DFT results

Compound & System & Functional & Remark & Result \\
\hline
α-cristobalite SiO2(101) with 4.9 single silanols per nm² & Cl atom (in C2H5Cl3W; bonded to W; accepting an H bond from O; one of 3 alike) of the adsorbed product of the step O-WCl4* + BEt3 → O-WEtCl3* + BEt2Cl (earlier: WCl5 binds at O-H and loses Cl as HCl), coverage 0.61 per nm² & HSE06 ΔSCF on r2SCAN+rVV10 geometries & not checked against measurements; the product may have lower forms & Cl 2p3/2 XPS chemical shift referenced to the Cl atom bonded to H in the free HCl molecule -2.57 eV \\
bare, unpassivated (100) TiN & Cl atom (bonded to Ti of the surface) of reacted SiMeCl3 (split into CH3Cl2Si (on Ti) and Cl (on Ti)), coverage 0.86 per nm² & r2SCAN ΔSCF on r2SCAN+rVV10 geometries & not checked against measurements; other products may be lower & core-level Cl 2p3/2 binding-energy shift (relative to Cl bonded to Si in gaseous SiMeCl3, after adding the adsorbate-free surface's work function) -5.49 eV; initial-state part of the Cl 2p3/2 shift (relative to Cl bonded to Si in gaseous SiMeCl3, after adding the adsorbate-free surface's work function) -2.97 eV; final-state (screening) part of the Cl 2p3/2 shift (relative to Cl bonded to Si in gaseous SiMeCl3, after adding the adsorbate-free surface's work function) -2.52 eV \\
NH$_{2}$/H-terminated AlN(10-10) (one NH$_{2}$ on each top-layer Al, one H on each top-layer N) & Cl atom (in Cl3Ti; bonded to Ti) of the adsorbed product of the step N-H* + TiCl4 → N-TiCl3* + HCl, coverage 1.08 per nm² & PBEsol ΔSCF on r2SCAN+rVV10 geometries & not checked against measurements; the product may have lower forms & Cl 2p3/2 XPS chemical shift referenced to the Cl atom bonded to Ti in the free TiCl$_{4}$ molecule -4.59 eV \\
bare r-TiO$_{2}$(110) (rutile phase) & Cl atom (in Cl3Si; bonded to Si; Cl-Si 2.05 Å; one of 2 alike) of the adsorbed product of the step Si2Cl6 → SiCl3* + SiCl3* (SiCl3 = trichlorosilyl), coverage 0.87 per nm² & HSE06 ΔSCF on r2SCAN+rVV10 geometries & not checked against measurements; the product may have lower forms & Cl 2p3/2 XPS chemical shift referenced to the Cl atom bonded to Si in the free Si$_{2}$Cl$_{6}$ molecule -2.03 eV \\
amorphous HfO2 with 6.7 F per nm² & Cl atom (bonded to Al, and to Hf of the surface; one of 2 alike) of intact adsorbed AlCl3, coverage 0.84 per nm² & PBEsol ΔSCF on r2SCAN+rVV10 geometries & not checked against measurements; one small patch, and a learned potential made the glass; the surface is metastable, as it has a lower form & Cl 2p3/2 XPS chemical shift referenced to the Cl atom bonded to Al in the free AlCl$_{3}$ molecule -0.58 eV \\
(0001) face of beta-Si$_{3}$N$_{4}$ bearing 6.0 NH$_{2}$ and 6.0 NH species per square nanometre & Cl atom (in Cl3H3N2W; bonded to W; one of 3 alike) of the adsorbed product of the step N-WCl4* + N2H4 → N-WCl3(NHNH2)* + HCl (earlier: WCl5 binds at N-H and loses Cl as HCl), coverage 0.67 per nm² & PBEsol ΔSCF on r2SCAN+rVV10 geometries & not checked against measurements; the product may have lower forms & Cl 2p3/2 XPS chemical shift referenced to the Cl atom bonded to H in the free HCl molecule -5.17 eV \\
adsorbate-free Pt (111) facet & Cl atom (in Cl2Ti; bonded to Ti; one of 2 alike) of the adsorbed product of the step TiCl3* → TiCl2* + Cl* (earlier: TiCl4 dissociates at its bond to Cl), coverage 0.94 per nm² & PBEsol ΔSCF on r2SCAN+rVV10 geometries & not checked against measurements; the program warned about the relaxation's electronic state; the product may have lower forms & Cl 2p3/2 binding energy shift relative to Cl bonded to Ti in gas-phase TiCl$_{4}$ (work function of the adsorbate-free surface added) -2.24 eV \\
Ir(111)-(2×2)-O (θ = 1/4, fcc sites) & Cl atom (bonded to Ta, and to Ir of the surface; one of 2 alike) of intact adsorbed TaCl5, coverage 0.98 per nm² & RPBE ΔSCF on r2SCAN+rVV10 geometries & not checked against measurements; at best metastable, as a reacted form is lower; a bond of the surface opens & ΔE$_{B}$(Cl 2p3/2) + Φ(adsorbate-free surface), relative to the average over 5 Cl bonded to Ta in gaseous TaCl$_{5}$ -2.43 eV \\
bare monoclinic ZrO2(-111) & Cl atom (in Cl3Ge; bonded to Ge, and to Zr of the surface; one of 2 alike) of reacted GeCl4 (split into Cl3Ge (on O and Zr) and Cl (on Zr)), coverage 0.75 per nm² & PBEsol ΔSCF on r2SCAN+rVV10 geometries & not checked against measurements; other products may be lower & Cl 2p3/2 XPS chemical shift referenced to the Cl atom bonded to Ge in the free GeCl$_{4}$ molecule -1.17 eV \\
bare, unpassivated (110) In$_{0.5}$Ga$_{0.5}$As & Cl atom (bonded to In of the surface) of reacted HCl (split into Cl (on In) and H (on As)), coverage 0.69 per nm² & r2SCAN ΔSCF on r2SCAN+rVV10 geometries & not checked against measurements; the alloy is an ordered stand-in; other products may be lower & Cl 2p3/2 XPS chemical shift referenced to the Cl atom bonded to H in the free HCl molecule -5.04 eV; Cl 2p3/2 BE shift, initial-state part (reference: Cl bonded to H in gas-phase HCl) -1.72 eV; electronic relaxation part of the chlorine 2p3/2 XPS shift, referenced to Cl attached to H in HCl vapour -3.32 eV \\
adsorbate-free Co (0001) facet & Cl atom (in Cl4W; bonded to W, and to 2 Co of the surface; Cl-W 2.40 Å, Cl-surface Co 2.53 to 2.61 Å) of reacted WCl6 (split into Cl4W (on Co) and 2 × Cl (on Co)), coverage 1.19 per nm² & r2SCAN ΔSCF on r2SCAN+rVV10 geometries & not checked against measurements; other products may be lower & Cl 2p3/2 binding energy shift relative to Cl bonded to W in gas-phase WCl$_{6}$ (work function of the adsorbate-free surface added) -2.02 eV; Cl 2p3/2 BE shift, initial-state part (adsorbate-free surface WF added, reference: Cl bonded to W in gas-phase WCl$_{6}$) 0.27 eV; electronic relaxation part of the work-function-corrected chlorine 2p3/2 XPS shift vs. Cl attached to W in WCl$_{6}$ vapour (Φ of the adsorbate-free surface added) -2.29 eV \\
GaN(0001) with H$_{2}$O adsorbed on a quarter of the first-layer Ga atoms and OH on all the others & Cl atom (in Cl5Si2; bonded to Si; one of 5 alike) of the adsorbed product of the step O-H* + Si2Cl6 → O-Si(SiCl3)Cl2* + HCl (SiCl3 = trichlorosilyl), coverage 0.95 per nm² & r2SCAN ΔSCF on r2SCAN+rVV10 geometries & not checked against measurements; the slab has an unscreened polarization field; the surface is metastable, as it has a lower form; the product may have lower forms & Cl 2p3/2 XPS chemical shift referenced to the Cl atom bonded to Si in the free Si$_{2}$Cl$_{6}$ molecule -1.75 eV; Cl 2p3/2 BE shift, initial-state part (reference: Cl bonded to Si in gas-phase Si$_{2}$Cl$_{6}$) -0.82 eV; electronic relaxation part of the chlorine 2p3/2 XPS shift, referenced to Cl attached to Si in Si$_{2}$Cl$_{6}$ vapour -0.93 eV \\
Mo(110), with half a layer of O in threefold hollows (2×1) & Cl atom (bonded to 3 Mo of the surface) of reacted TaCl5 (split into Cl4Ta (on Mo and O) and Cl (on Mo)), coverage 0.89 per nm² & RPBE ΔSCF on r2SCAN+rVV10 geometries & not checked against measurements; other products may be lower & ΔE$_{B}$(Cl 2p3/2) + Φ(adsorbate-free surface), relative to the average over 5 Cl bonded to Ta in gaseous TaCl$_{5}$ -2.01 eV \\
Ge(100)-(2×1) with every dimer capped by one OH and one H, the OH groups aligned on one side of the row & Cl atom (bonded to Hf; one of 4 alike) of intact adsorbed HfCl4, coverage 0.78 per nm² & PBEsol ΔSCF on r2SCAN+rVV10 geometries & not checked against measurements; at best metastable, as a reacted form is lower & Cl 2p3/2 XPS chemical shift referenced to the Cl atom bonded to Hf in the free HfCl$_{4}$ molecule -3.09 eV \\
amorphous Al2O3 with 7.2 F per nm² & Cl atom (in Cl2HSi; bonded to Si; one of 2 alike) of reacted SiHCl3 (split into Cl2HSi (on O) and Cl (on Al)), coverage 0.90 per nm² & r2SCAN ΔSCF on r2SCAN+rVV10 geometries & not checked against measurements; one small patch, and a learned potential made the glass; the surface is metastable, as it has a lower form; other products may be lower & Cl 2p3/2 XPS chemical shift referenced to the Cl atom bonded to Si in the free SiHCl$_{3}$ molecule -0.47 eV; Cl 2p3/2 BE shift, initial-state part (reference: Cl bonded to Si in gas-phase SiHCl$_{3}$) 0.40 eV; electronic relaxation part of the chlorine 2p3/2 XPS shift, referenced to Cl attached to Si in SiHCl$_{3}$ vapour -0.87 eV \\
adsorbate-free Ag (111) facet & Cl atom (bonded to 3 Ag of the surface) of the adsorbed product of the step TiCl4 → TiCl3* + Cl*, coverage 0.87 per nm² & r2SCAN ΔSCF on r2SCAN+rVV10 geometries & not checked against measurements; the product may have lower forms & Cl 2p3/2 binding energy shift relative to Cl bonded to Ti in gas-phase TiCl$_{4}$ (work function of the adsorbate-free surface added) -3.94 eV; Cl 2p3/2 BE shift, initial-state part (adsorbate-free surface WF added, reference: Cl bonded to Ti in gas-phase TiCl$_{4}$) -1.32 eV; electronic relaxation part of the work-function-corrected chlorine 2p3/2 XPS shift vs. Cl attached to Ti in TiCl$_{4}$ vapour (Φ of the adsorbate-free surface added) -2.62 eV \\
adsorbate-free Ta (110) facet & Cl atom (in ClW; bonded to W) of reacted WCl5 (split into ClW (on Ta) and 4 × Cl (on Ta)), coverage 0.81 per nm² & r2SCAN ΔSCF on r2SCAN+rVV10 geometries & not checked against measurements; other products may be lower & Cl 2p3/2 binding energy shift relative to Cl bonded to H in gas-phase HCl (work function of the adsorbate-free surface added) -4.29 eV; Cl 2p3/2 BE shift, initial-state part (adsorbate-free surface WF added, reference: Cl bonded to H in gas-phase HCl) -0.52 eV; electronic relaxation part of the work-function-corrected chlorine 2p3/2 XPS shift vs. Cl attached to H in HCl vapour (Φ of the adsorbate-free surface added) -3.77 eV \\
adsorbate-free Rh (111) facet & Cl atom (in Cl4W; bonded to W, and to Rh of the surface; one of 3 alike) of the adsorbed product of the step WCl5 → WCl4* + Cl*, coverage 1.01 per nm² & RPBE ΔSCF on r2SCAN+rVV10 geometries & not checked against measurements; the product may have lower forms & Cl 2p3/2 binding energy shift relative to Cl bonded to H in gas-phase HCl (work function of the adsorbate-free surface added) -3.71 eV \\